Calculated properties

(Mg, Hf) co-doped layered hexagonal AlN with 16.7% Mg and 16.7% Hf on the cation sites, layers held flat, pinned to the wurtzite polymorph's (0001) surface mesh, biaxial in-plane strain of +3%, cation disorder from a single Al32Mg8Hf8N48 SQS
functional: r2SCAN+rVV10
remark: not checked against measurements
energy relative to the wurtzite film: 83.3 meV per formula unit